titanium monosilicide (Cmmm), neutral Si antisite on the Ti site, +0.8% biaxial strain in the (010) plane, 32-atom supercell; DFT (PBEsol); average outward relaxation of the first-neighbor shell around the defect -0.033 Å; maximum host-atom displacement Δr_max 0.226 Å